PET-OMat-S (machine-learned potential) predicts that Rh₃SnTa₁₂ in Fm3̄ has a longitudinal speed of sound in a polycrystal of 4.583 km/s, a transverse speed of sound in a polycrystal of 2.419 km/s and an elastic Debye temperature of 309.7 K. EAM (force field) predicts that AlNiMoTa in F4̄3m has a longitudinal speed of sound in a polycrystal of 4.084 km/s, a transverse speed of sound in a polycrystal of 1.792 km/s and an elastic Debye temperature of 240.7 K. PBEsol predicts that RbKZnSe in F-43m has a longitudinal speed of sound in a polycrystal of 2.889 km/s, a transverse speed of sound in a polycrystal of 1.610 km/s, an elastic Debye temperature of 169.2 K and a hole mass (harmonic mean over directions) of 0.581 m_e. PET-OMat-S (machine-learned potential) predicts that CsSbN₂ in Fd3̄m has a longitudinal speed of sound in a polycrystal of 4.589 km/s, a transverse speed of sound in a polycrystal of 2.441 km/s and an elastic Debye temperature of 284.5 K. SevenNet-l3i5+D3(BJ) (machine-learned potential) gives NbHfBaNaO₆ in F4̄3m a longitudinal speed of sound in a polycrystal of 6.865 km/s, a transverse speed of sound in a polycrystal of 3.881 km/s and an elastic Debye temperature of 537.0 K. PBEsol predicts that MgCa in Pm-3m has a longitudinal speed of sound in a polycrystal of 5.152 km/s, a transverse speed of sound in a polycrystal of 2.949 km/s and an elastic Debye temperature of 312.9 K. PET-OMat-S (machine-learned potential) gives HfCu in Pm3̄m a longitudinal speed of sound in a polycrystal of 3.700 km/s, a transverse speed of sound in a polycrystal of 1.563 km/s and an elastic Debye temperature of 205.0 K. EAM (force field) gives Ni₅Ta in F4̄3m a longitudinal speed of sound in a polycrystal of 4.679 km/s, a transverse speed of sound in a polycrystal of 2.398 km/s and an elastic Debye temperature of 350.6 K.